α-cristobalite SiO2(101) with 4.9 single silanols per nm², etch step (*O)SiF3 + HF(g) + NH3(g) → *OH + NH3(g) + SiF4(g) (HF breaking the last Si-O back bond, with NH3 as the proton's relay), 1.63 nm² cell by rev-vdW-DF2//r²SCAN+rVV10 (remark: r2SCAN+rVV10 missed its lab check on barriers; a barrierless path may exist; a higher saddle may lie on the way; a lower path may exist; the saddle covers only a later part of the step) => barrier height relative to the separated reactants -1.03 eV